Computed values

Q: What does PBE give for a neutral Ni interstitial in CoNiSi4 (R-3m) (24-atom cell, from the pure elements) (remark: doubtful: it includes the strain energy of another functional's geometry)?
A: The defect formation energy is 0.80 eV.

Q: What does PBE give for a neutral Si antisite on the Sn site in monoclinic Mg2SnSiAs4 (C2) (under -3% of biaxial strain in the (110) plane, 32-atom cell, from the pure elements) (remark: doubtful: it includes the strain energy of another functional's geometry)?
A: The defect formation energy is -0.27 eV.

Q: What does PBEsol give for monoclinic Sn3GeHfSiN8 (Pm)?
A: The mean electron mass is 0.23 m_e.

Task: estimate the PBEsol result for Cd replacing In in tetragonal InLiO (P4/mmm) (under -1.5% of biaxial strain in the (001) plane (on the ordered crystal's own axes), 1 in 8).
Answer: density of states within about 0.4 eV of the Fermi level 0.200 states/eV per atom

Task: estimate the LDA result for a neutral S-site vacancy (next to 3 W) in hexagonal WVS4 (P-6m2) (24-atom cell, from the pure elements) (remark: doubtful: it includes the strain energy of another functional's geometry).
Answer: defect formation energy 4.03 eV

Task: estimate the HSE03 result for MgCdO2 (P-4m2) (remark: doubtful: it includes the strain energy of another functional's geometry).
Answer: energy of mixing from CdO and MgO in the F-43m structure 8.283 meV/atom

Task: estimate the PBE result for trigonal Al3PAs2 (11-20) (P3m1) (7.9 Å film).
Answer: electron affinity 4.38 eV

Q: What does PBEsol give for Zr2Si (I4/mcm)?
A: The energy of formation is -0.85 eV/atom.
Experiment gives it a formation enthalpy of -210 kJ/mol (298 K).